AlNbCl<sub>8</sub> [#76]
functional: hybrid DFT (HSE06)
computed E<sub>gap</sub>: 3.59 eV

chalcopyrite lithium gallium ditelluride
functional: r2SCAN+rVV10
density ρ: 4.67 g/cm³
energy above the lowest-energy combination of other phases: -20 meV atom⁻¹
E<sub>coh</sub>: 3.13 eV per atom